DFT results

Crystal  Symmetry  Case  Functional  Result
NbMoN<sub>2</sub>  P-6m2  -  DFT (PBE)  a-axis length 2.959 angstrom; lattice constant c 5.503 angstrom; density 8.632 g/cm^3; mean nearest-neighbor separation 2.186 angstrom; shortest interatomic contact 2.178 angstrom
FeB-type TiSi  Pnma  Ta substituting for Ti, 25% Ta  DFT (PBE)  a-axis length 6.513 angstrom; b lattice parameter 3.672 angstrom; lattice constant c 5.017 angstrom; mean dopant-site bond length (CN = 7) 2.653 angstrom; change in average atomic volume 0.529 %
Heusler FeCo<sub>2</sub>Ge  Fm-3m  Au<sub>Co</sub>, 1-in-16 replacement  DFT (PBE)  a-axis length 5.785 angstrom; mean dopant-site bond length (CN = 8) 2.603 angstrom; change in average atomic volume 2.517 %
MgCd2Zn2Te5  Imm2  -  DFT (PBEsol)  a-axis length 4.447 angstrom; b lattice parameter 4.453 angstrom; lattice constant c 31.76 angstrom
PdZnAl4  I422  -  DFT (PBE)  a-axis length 6.237 angstrom; lattice constant c 5.021 angstrom; density 4.756 g/cm^3; mean nearest-neighbor separation 2.622 angstrom; shortest interatomic contact 2.511 angstrom
InGaAl4N6  Cm  S substituting for N (site 5 of 6), 5.56% S  DFT (PBE)  a-axis length 12.01 angstrom; b lattice parameter 3.230 angstrom; lattice constant c 7.764 angstrom; mean dopant-site bond length (CN = 4) 2.326 angstrom; change in average atomic volume 4.050 %
MgZnSn2O6  R3  Bi substituting for Sn (site 2 of 2), 1 in 8  DFT (PBEsol)  a-axis length 5.328 angstrom; lattice constant c 14.12 angstrom; mean dopant-site bond length (CN = 6) 2.227 angstrom; change in average atomic volume 1.626 %
ordered Sn<sub>0.5</sub>Ge<sub>0.5</sub>Se  P2<sub>1</sub>/m  -  rev-vdW-DF2  a-axis length 4.441 angstrom; b lattice parameter 4.044 angstrom; lattice constant c 11.40 angstrom; density 5.667 g/cm^3; mean nearest-neighbor separation 2.653 angstrom; interaxial angle β in the conventional cell 90.60 deg